Crystal, Space group, Functional, Volume [Å³ per atom]
trigonal CdSiCTe, #156, PBEsol, 21.6